PBE0-D3(BJ)/SMD//B3LYP-D4 predicts that the aqueous cleavage of the Si-B bond of SiH2(OH)-BH3⁻ (a cluster model of boron-doped silicon) by OH⁻ with N(CH3)4⁺ (3 additional explicit water molecules, 1 M preassociated etchant, direct pathway without adduct formation) (remark: this method missed its lab check; the change with temperature is unreliable) has a log10 of the Eyring rate per bond in s⁻¹ (80 °C, 1 mol/L of preassociated etchant) of -8.4.
PBE0-D3(BJ)/SMD//B3LYP-D4 predicts that the Ge–Ge bond-breaking reaction of NH4⁺/HF2⁻ with GeH(GeH3)2-GeH3, a cluster model for germanium, in water (3 additional explicit water molecules, 1 M preassociated etchant, direct pathway without adduct formation) (remark: this method missed its lab check; the change with temperature is unreliable; rough, as its top isn't a saddle; ωB97M-V's barriers for Ge and SiGe are far above those from measured etch rates) has a log10 of the Eyring rate per bond in s⁻¹ (80 °C, 1 mol/L of preassociated etchant) of -12.7.
ωB97M-V/C-PCM//B3LYP-D4 predicts that the aqueous cleavage of the Zr-O bond of Zr(OH)3-OZr(OH)3 (a cluster model of ZrO2) by water (6 further explicit waters, in pure water, hydrolysis) (remark: this method missed its lab check; the change with temperature is unreliable; the metal has fewer neighbors than in many solids, so may react far more easily than its film; the metal may hold too few waters; ωB97M-V's barriers on metals are below measured ones; forms with a further bridge, which can be much lower, were left out) has a log10 of the Eyring rate per bond in s⁻¹ (80 °C, in pure water) of 3.9 and a log10 of the Eyring rate per bond in s⁻¹ (160 °C, in pure water) of 5.4.
ωB97M-V/C-PCM//B3LYP-D4 predicts that the B-O bond-breaking reaction in wet etching of borosilicate glass (modeled as a B(OH)2-OSi(OH)3 cluster) by aqueous HF2⁻ (etchant 1 mol dm⁻³, 1 additional explicit solvent water, associative mechanism) (remark: this method missed its lab check; the change with temperature is unreliable; with so few waters the barrier may be far off) has a log10 of the Eyring rate per bond in s⁻¹ (80 °C, 1 mol/L of etchant) of 4.9.
LC-ωPBE-D3(BJ)/SMD//B3LYP-D4 predicts that aqueous-phase silicon–nitrogen bond hydrolysis assisted by NH3 in silicon nitride modeled as the Si(NH2)(OH)2-NHSiH3 cluster (extra explicit waters: 3, etchant: 1 M, mechanism: associative) (remark: this method missed its lab check; the change with temperature is unreliable; ωB97M-V's Si-N barriers are far below those from measured etch rates) has a log10 of the Eyring rate per bond in s⁻¹ (80 °C, 1 mol/L of etchant) of 4.2.
PBE0-D3(BJ)/SMD//B3LYP-D4 gives the aqueous cleavage of the Y-O bond of Y(OH)F(H2O)-OY(OH)2(H2O) (a cluster model of Y2O3) by H3PO4 (3 further explicit waters, etchant at 1 mol/L, a path on which the metal first binds the new group) (remark: this method missed its lab check; the change with temperature is unreliable; the vibrations don't confirm a saddle; the metal has fewer neighbors than in many solids, so may react far more easily than its film; the metal may hold too few waters; ωB97M-V's barriers on metals are below measured ones; forms with a further bridge, which can be much lower, were left out) a log10 of the Eyring rate per bond in s⁻¹ (80 °C, 1 mol/L of etchant) of 6.8 and a log10 of the Eyring rate per bond in s⁻¹ (160 °C, 1 mol/L of etchant) of 7.7.
LC-ωPBE-D3(BJ)/SMD//B3LYP-D4 predicts that the aqueous cleavage of the Si-H bond of Si(OSiH3)3-H (a cluster model of silicon's native oxide) by water (helped by ethylenediamine) (3 further explicit waters, etchant at 1 mol/L, associative path) (remark: this method missed its lab check) has a log10 of the Eyring rate per bond in s⁻¹ (25 °C, 1 mol/L of etchant) of 2.3.
ωB97M-V/C-PCM//B3LYP-D4 gives H3O⁺-assisted cleavage of the Ge–Si bond by HF in water for the GeH2(OH)-SiH3 cluster model of SiGe (3 additional explicit water molecules, 1 M preassociated etchant, direct pathway without adduct formation) (remark: this method missed its lab check; the change with temperature is unreliable; ωB97M-V's barriers for Ge and SiGe are far above those from measured etch rates) a log10 of the Eyring rate per bond in s⁻¹ (80 °C, 1 mol/L of preassociated etchant) of -16.8.
PBE0-D3(BJ)/SMD//B3LYP-D4 predicts that the cleavage of the Si(OH)2-O Si-O bond in ring Si(OH)2O(SiH2O)2 (strained-SiO2 cluster model) by HF in the presence of HCl, in water (with 3 extra water molecules treated explicitly, 1 mol L⁻¹ preassembled etchant, via an associative pathway) (remark: this method missed its lab check; the change with temperature is unreliable) has a log10 of the Eyring rate per bond in s⁻¹ (80 °C, 1 mol/L of preassociated etchant) of 2.0.
r2SCAN-D4/SMD//B3LYP-D4 gives the aqueous cleavage of the Si-Si bond of Si(OH)3-Si(SiH3)(GeH3)2 (a cluster model of SiGe) by HF2⁻ (3 further explicit waters, etchant at 1 mol/L, associative path) (remark: this method missed its lab check; the change with temperature is unreliable) a log10 of the Eyring rate per bond in s⁻¹ (80 °C, 1 mol/L of etchant) of 3.8.
DLPNO-CCSD(T)/CBS//B3LYP-D4 plus ωB97M-V/SMD solvation predicts that the aqueous oxidation of the Si-Ge bond of SiH2(GeH3)-GeH3 (a cluster model of SiGe) by H2O2 (no further explicit waters, etchant at 1 mol/L, one-step oxidation) (remark: this method missed its lab check; the change with temperature is unreliable; another saddle is lower in this method; ωB97M-V's barriers for Ge and SiGe are far above those from measured etch rates) has a log10 of the Eyring rate per bond in s⁻¹ (80 °C, 1 mol/L of etchant) of -14.0.
ωB97M-V/C-PCM//B3LYP-D4 predicts that the aqueous cleavage of the Hf-O bond of Hf(OH)3-OZr(OH)3 (a cluster model of doped or mixed HfO2) by HCl (3 more waters included explicitly, 1 mol dm⁻³ etchant with its components already associated, metal first takes up the new ligand) (remark: this method missed its lab check; the change with temperature is unreliable; the metal has fewer neighbors than in many solids, so may react far more easily than its film; the metal may hold too few waters; ωB97M-V's barriers on metals are below measured ones; forms with a further bridge, which can be much lower, were left out) has a log10 of the Eyring rate per bond in s⁻¹ (80 °C, 1 mol/L of preassociated etchant) of 3.2.
PBE0-D3(BJ)/SMD//B3LYP-D4 gives H3PO4-mediated Cd–S bond scission in the CdS model cluster Cd(OH)(H2O)2-SH in water (reactants plus 3 explicit H2O, etchant conc. 1 M, direct non-adduct route) (remark: this method missed its lab check; the change with temperature is unreliable; the metal has fewer neighbors than in many solids, so may react far more easily than its film; the metal may hold too few waters; ωB97M-V's barriers on metals are below measured ones) a log10 of the Eyring rate per bond in s⁻¹ (80 °C, 1 mol/L of etchant) of 4.3 and a log10 of the Eyring rate per bond in s⁻¹ (160 °C, 1 mol/L of etchant) of 6.2.
r2SCAN-D4/SMD//B3LYP-D4 predicts that the Si–C bond-breaking reaction of Si(OH)3-CH2Si(OH)3 (a cluster modeling SiC or SiCO) with HF2⁻ in water (extra explicit waters: 3, etchant: 1 M, mechanism: associative) (remark: this method missed its lab check; the change with temperature is unreliable) has a log10 of the Eyring rate per bond in s⁻¹ (80 °C, 1 mol/L of etchant) of -6.5.
r2SCAN-D4/SMD//B3LYP-D4 predicts that the aqueous oxidation of the Si-H bond of Si(OSiH3)(SiH3)2-H (a cluster model of silicon's native oxide) by peracetic acid with HF (+3 explicit H2O, [preassociated etchant] = 1 M, stepwise oxidation) (remark: this method missed its lab check; the change with temperature is unreliable) has a log10 of the Eyring rate per bond in s⁻¹ (80 °C, 1 mol/L of preassociated etchant) of 1.0.
LC-ωPBE-D3(BJ)/SMD//B3LYP-D4 gives the aqueous cleavage of the Si-Si bond of SiH(OH)-Si on an edge of a ten-atom silicon cage capped with H, as on a (100) face (a cluster model of silicon), by water (helped by NH3) (reactants plus 3 explicit H2O, etchant conc. 1 M, direct non-adduct route) (remark: this method missed its lab check; the change with temperature is unreliable) a log10 of the Eyring rate per bond in s⁻¹ (80 °C, 1 mol/L of etchant) of 3.7.
ωB97M-V/C-PCM//B3LYP-D4 gives the aqueous oxidation of the Si-Ge bond of SiH(OH)2-GeH3 (a cluster model of SiGe) by H2O2 with NH3 (3 further explicit waters, etchant at 1 mol/L, its parts already together, multistep oxidation) (remark: this method missed its lab check; the change with temperature is unreliable; ωB97M-V's barriers for Ge and SiGe are far above those from measured etch rates) a log10 of the Eyring rate per bond in s⁻¹ (80 °C, 1 mol/L of preassociated etchant) of 3.6.
r2SCAN-D4/SMD//B3LYP-D4 gives the aqueous cleavage of the Si-O bond of SiF3-OAl(OH)2(H2O) (a cluster model of a silicate of Al) by water (3 further explicit waters, in pure water, associative path) (remark: this method missed its lab check; the change with temperature is unreliable; the metal has fewer neighbors than in many solids, so may react far more easily than its film; the metal may hold too few waters; forms with a further bridge, which can be much lower, were left out) a log10 of the Eyring rate per bond in s⁻¹ (80 °C, in pure water) of 6.7 and a log10 of the Eyring rate per bond in s⁻¹ (160 °C, in pure water) of 7.8.
r2SCAN-D4/SMD//B3LYP-D4 predicts that the oxidative attack of aqueous H2O2, together with NH3, on the Ge–Si bond of the SiGe model cluster GeH3-SiH3 (+3 explicit H2O, [preassociated etchant] = 1 M, stepwise oxidation) (remark: this method missed its lab check; the change with temperature is unreliable; ωB97M-V's barriers for Ge and SiGe are far above those from measured etch rates) has a log10 of the Eyring rate per bond in s⁻¹ (80 °C, 1 mol/L of preassociated etchant) of 3.4.
ωB97M-V/C-PCM//B3LYP-D4 predicts that the aqueous oxidation of the Si-Si bond of SiF3-SiH2BH3⁻ (a cluster model of boron-doped silicon) by H2O2 (3 additional explicit water molecules, 1 M etchant, stepwise oxidation) (remark: this method missed its lab check; the change with temperature is unreliable) has a log10 of the Eyring rate per bond in s⁻¹ (80 °C, 1 mol/L of etchant) of -3.6.
ωB97M-V/C-PCM//B3LYP-D4 predicts that the aqueous cleavage of the Si-H bond of Si-H at a corner of a ten-atom cage cut from silicon and capped with H, as on a (111) face (a cluster model of silicon) by HF with H3O⁺ (3 additional explicit water molecules, 1 M preassociated etchant, direct pathway without adduct formation) (remark: this method missed its lab check; the change with temperature is unreliable) has a log10 of the Eyring rate per bond in s⁻¹ (80 °C, 1 mol/L of preassociated etchant) of -12.3.
PBE0-D3(BJ)/SMD//B3LYP-D4 predicts that F⁻/NH4⁺ attack on the Si–O bond of Si(NH2)2(OH)–OSiH3 (SiON cluster model) in water (with 3 extra water molecules treated explicitly, 1 mol L⁻¹ preassembled etchant, via an associative pathway) (remark: this method missed its lab check; the change with temperature is unreliable; probably overstates the barrier, as another protonated group would leave first) has a log10 of the Eyring rate per bond in s⁻¹ (80 °C, 1 mol/L of preassociated etchant) of 2.4.
ωB97M-V/C-PCM//B3LYP-D4 gives the cleavage of the Ta–O bond by aqueous HF2⁻ in the TaO(OH)2-OTaO(OH)2 cluster model of Ta2O5 (1 further explicit water, [etchant] = 1 M, path with the metal binding the incoming group first) (remark: this method missed its lab check; the change with temperature is unreliable; the metal has fewer neighbors than in many solids, so may react far more easily than its film; the metal may hold too few waters; with so few waters the barrier may be far off; ωB97M-V's barriers on metals are below measured ones; forms with a further bridge, which can be much lower, were left out) a log10 of the Eyring rate per bond in s⁻¹ (80 °C, 1 mol/L of etchant) of 1.3.
ωB97M-V/C-PCM//B3LYP-D4 predicts that cleavage of the Si–C bond in Si(OH)3-CH3, a molecular model of low-k organosilicate glass, by aqueous HF (etchant 1 mol dm⁻³, 1 additional explicit solvent water, associative mechanism) (remark: this method missed its lab check; the change with temperature is unreliable) has a log10 of the Eyring rate per bond in s⁻¹ (80 °C, 1 mol/L of etchant) of -17.7.
ωB97M-V/C-PCM//B3LYP-D4 gives the aqueous cleavage of the Si-Cl bond of Si(SiH3)3-Cl (a cluster model of silicon after a halogen's etch) by HF (1 further explicit water, etchant at 1 mol/L, associative path) (remark: this method missed its lab check; the change with temperature is unreliable) a log10 of the Eyring rate per bond in s⁻¹ (80 °C, 1 mol/L of etchant) of 2.4.
ωB97M-V/C-PCM//B3LYP-D4 predicts that the aqueous cleavage of the In-O bond of In(OH)2(H2O)-OSn(OH)3 (a cluster model of an oxide of In, Ga, Zn or Sn, such as IGZO or ITO) by water (3 further explicit waters, in pure water, hydrolysis) (remark: this method missed its lab check; the change with temperature is unreliable; the metal has fewer neighbors than in many solids, so may react far more easily than its film; the metal may hold too few waters; ωB97M-V's barriers on metals are below measured ones; forms with a further bridge, which can be much lower, were left out) has a log10 of the Eyring rate per bond in s⁻¹ (80 °C, in pure water) of 6.6 and a log10 of the Eyring rate per bond in s⁻¹ (160 °C, in pure water) of 7.6.
r2SCAN-D4/SMD//B3LYP-D4 gives the Si–Si cleavage step in silicon wet etching by aqueous HF2⁻ with NH4⁺ (cluster model SiH(SiH3)(OH)-SiH3) (with 3 extra water molecules treated explicitly, 1 mol L⁻¹ preassembled etchant, via an associative pathway) (remark: this method missed its lab check; the change with temperature is unreliable) a log10 of the Eyring rate per bond in s⁻¹ (80 °C, 1 mol/L of preassociated etchant) of -0.1.
r2SCAN-D4/SMD//B3LYP-D4 predicts that OH⁻-induced rupture of the Si–F bond of Si(OH)3-F in aqueous media (extra explicit waters: 6, etchant: 1 M, mechanism: associative) (remark: this method missed its lab check; the change with temperature is unreliable) has a log10 of the Eyring rate per bond in s⁻¹ (80 °C, 1 mol/L of etchant) of 4.6.
ωB97M-V/C-PCM//B3LYP-D4 predicts that the aqueous cleavage of the Si-Si bond of SiHF-Si on an edge of a ten-atom silicon cage capped with H, as on a (100) face (a cluster model of silicon), by water (helped by H3PO4) (extra explicit waters: 3, etchant: 1 M, mechanism: associative) (remark: this method missed its lab check; the change with temperature is unreliable) has a log10 of the Eyring rate per bond in s⁻¹ (80 °C, 1 mol/L of etchant) of -4.8 and a log10 of the Eyring rate per bond in s⁻¹ (160 °C, 1 mol/L of etchant) of -3.6.
ωB97M-V/C-PCM//B3LYP-D4 gives the rupture of the Al–O linkage of Al(OH)2(H2O)–OSi(OH)3 (a molecular model of aluminum silicate) on reaction with HF in water (3 additional explicit water molecules, 1 M etchant, pathway in which the metal first binds the incoming group) (remark: this method missed its lab check; the change with temperature is unreliable; the metal has fewer neighbors than in many solids, so may react far more easily than its film; the metal may hold too few waters; ωB97M-V's barriers on metals are below measured ones; forms with a further bridge, which can be much lower, were left out) a log10 of the Eyring rate per bond in s⁻¹ (80 °C, 1 mol/L of etchant) of 5.6.
LC-ωPBE-D3(BJ)/SMD//B3LYP-D4 gives oxidation of the Ge-H bond of GeH(SiH3)2-H (SiGe cluster model) by H2O2(aq) with F⁻(aq) (microsolvated by 3 additional waters, 1 M etchant with its components preassociated, oxidation in a single step) (remark: this method missed its lab check; the change with temperature is unreliable; B3LYP-D4 and ωB97M-V disagree, so the saddle may be misplaced; ωB97M-V's barriers for Ge and SiGe are far above those from measured etch rates) a log10 of the Eyring rate per bond in s⁻¹ (80 °C, 1 mol/L of preassociated etchant) of -16.1.
LC-ωPBE-D3(BJ)/SMD//B3LYP-D4 predicts that the aqueous oxidation of the Si-Si bond of SiF3-Si(SiH3)2GeH3 (a cluster model of SiGe) by peracetic acid (3 further explicit waters, etchant at 1 mol/L, multistep oxidation) (remark: this method missed its lab check; the change with temperature is unreliable) has a log10 of the Eyring rate per bond in s⁻¹ (80 °C, 1 mol/L of etchant) of 2.5.